DFT results

According to harmonic transition-state theory on RPBE//rev-vdW-DF2, the reaction SiH<sub>2</sub>I<sub>2</sub>* → SiHI<sub>2</sub>* + H* on Ru/Si-terminated CsCl-type RuSi(110) with 2.1 trimethylenemethane (tmm) per nm² preadsorbed (0.97 nm² cell, tmm: trimethylenemethane) (remark: the surface itself rearranges; the layer rearranges into a higher form than its reference, and a lower one may exist; the barrier may be too low, as DFT didn't follow the whole path) has a log10 of the backward rate constant in s⁻¹ (300 °C, per site at unit coverages) of 2.1 and a log10 of the reaction probability per collision from the gas (300 °C, if the layer doesn't block it) of -7.1. At the harmonic transition-state theory on r2SCAN+rVV10//rev-vdW-DF2 level, the reaction W((CH3)3CN)* → W(CH3C(CH2)(CH3)N)* + H* on W(110) (remark: the same calculation in rev-vdW-DF2 missed its lab check on barriers; the barrier may be too low, as DFT didn't follow the whole path) shows a log10 of the backward rate constant in s⁻¹ (300 °C, per site at unit coverages) of 3.6. According to harmonic transition-state theory on RPBE//rev-vdW-DF2, SiH<sub>2</sub>I<sub>2</sub>* → SiH<sub>2</sub>I* + I* on the Si-terminated CoSi<sub>2</sub>(111) surface with 6.3 CH<sub>2</sub>CHCH<sub>2</sub>/nm² preadsorbed (1.12 nm² cell) (remark: the surface itself rearranges; the layer rearranges into a higher form than its reference, and a lower one may exist; the search may have missed a lower arrangement of the layer; a lower path may have been missed; no saddle, and the path may rise further) has a log10 of the backward rate constant in s⁻¹ (300 °C, per site at unit coverages) of 13.1. According to harmonic transition-state theory on optB88-vdW//rev-vdW-DF2, the elementary step Si<sub>3</sub>H<sub>8</sub>* → SiH<sub>3</sub>SiH<sub>2</sub>* + SiH<sub>3</sub>* on the Si-terminated C54-TiSi<sub>2</sub>(111) slab bearing 4.4 CH<sub>3</sub>CH(CH<sub>3</sub>)O species per nm² (1.36 nm² cell) (remark: the same calculation in rev-vdW-DF2 missed its lab check on clean surfaces' barriers; the surface itself rearranges; the layer rearranges into a higher form than its reference, and a lower one may exist; an adsorbed state may be short-lived; the layer has a lower arrangement that the search missed; the saddle has no imaginary mode on a rigid slab; counts from the reactant's rearranged layer; the top may be too high, as its layer is in a higher form than the reactant's; the search may have missed a lower arrangement of the layer) has a log10 of the backward rate constant in s⁻¹ (300 °C, per site at unit coverages) of 0.5. According to harmonic transition-state theory on optB88-vdW//rev-vdW-DF2, the reaction Si2H6* → 2 SiH3* on Si-terminated tetragonal MoSi2(112) precovered with 19.4 Mo per nm² (1.24 nm² cell) (remark: the same calculation in rev-vdW-DF2 missed its lab check on clean surfaces' barriers; the surface itself rearranges; an adsorbed state may be short-lived; the layer rearranges into a lower form than its reference; the path may rise further; only an estimate, as no saddle converged; further bonds break past the saddle) has a log10 of the backward rate constant in s⁻¹ (300 °C, per site at unit coverages) of -2.1. At the harmonic transition-state theory on r2SCAN+rVV10//rev-vdW-DF2 level, the elementary step O<sub>3</sub>* ⟶ O<sub>2</sub>* + O* on a Ru(10-15) surface precovered with trimethylenemethane, C(CH2)3, at 2.2 nm⁻² (1.35 nm² cell, tmm: trimethylenemethane) (remark: the same calculation in rev-vdW-DF2 missed its lab check on clean surfaces' barriers; the layer rearranges into a lower form than its reference; an adsorbed state may be short-lived; it may split as it lands; the layer has a lower arrangement that the search missed; the layer rearranges into a higher form than its reference, and a lower one may exist; the search may have missed a lower arrangement of the layer; the barrier may be far too high, as the top wasn't joined to the reactant; no saddle, as the path falls straight to the products; further bonds break past the saddle) shows a log10 of the backward rate constant in s⁻¹ (300 °C, per site at unit coverages) of -23.0. According to harmonic transition-state theory on optB88-vdW//rev-vdW-DF2, the reaction Al(CH3)2ClF* → Al(CH3)2Cl* + F* on Al/Ru-terminated RuAl(110) (remark: the same calculation in rev-vdW-DF2 missed its lab check on barriers; only an estimate, as no saddle converged) has a log10 of the backward rate constant in s⁻¹ (300 °C, per site at unit coverages) of 8.3. At the harmonic transition-state theory on rev-vdW-DF2 level, the reaction Si3H8* → SiH3SiH2SiH2* + H* on Si-terminated MnP-type RhSi(011) (axes b < a < c) precovered with 4.4 CH2CHCH2 per nm² (1.58 nm² cell) (remark: this method missed its lab check on clean surfaces' barriers; a bond is so stretched that an adsorbate may be little more than its pieces; the layer rearranges into a higher form than its reference, and a lower one may exist) shows a log10 of the backward rate constant in s⁻¹ (300 °C, per site at unit coverages) of -11.2. According to harmonic transition-state theory on RPBE//rev-vdW-DF2, the reaction Ni(EtCp)* → Ni* + (EtCp)* on Al-terminated Ni2Al3(10-11) (remark: the surface itself rearranges; a lower minimum than the products' lies just after the saddle; DFT didn't follow the whole path) has a log10 of the backward rate constant in s⁻¹ (300 °C, per site at unit coverages) of 3.3. At the harmonic transition-state theory on r2SCAN+rVV10//rev-vdW-DF2 level, the elementary step Rh(CH<sub>2</sub>CHCH<sub>2</sub>)(CO)<sub>2</sub>* + O* → Rh(CH<sub>2</sub>CHCH)(CO)<sub>2</sub>* + OH* on Rh(111) (remark: the same calculation in rev-vdW-DF2 missed its lab check on barriers; a ligand is bound by another atom than usual; the slab's lower magnetic state isn't used) shows a log10 of the backward rate constant in s⁻¹ (300 °C, per site at unit coverages) of 1.1. At the harmonic transition-state theory on RPBE//rev-vdW-DF2 level, the transfer of one hydrogen atom from Ni(CH<sub>2</sub>CHCH<sub>2</sub>)* to the surface, leaving Ni(CH<sub>2</sub>CHCH)*, on NiAl(110) (Al/Ni-terminated, 6.4 preadsorbed Al(CH<sub>3</sub>)/nm²) (0.94 nm² cell) (remark: the layer rearranges into a higher form than its reference, and a lower one may exist; an adsorbed state may be short-lived) shows a log10 of the backward rate constant in s⁻¹ (300 °C, per site at unit coverages) of 11.2. At the harmonic transition-state theory on optB88-vdW//rev-vdW-DF2 level, SiBrI<sub>3</sub>(ads) → SiI<sub>3</sub>(ads) + Br(ads) on HfSi(210) (Si termination, b < c < a setting) (remark: the same calculation in rev-vdW-DF2 missed its lab check on barriers; an adsorbate has partly split; it probably has a faster way to split; a reactant or product has no intact minimum) shows a log10 of the backward rate constant in s⁻¹ (300 °C, per site at unit coverages) of 6.5.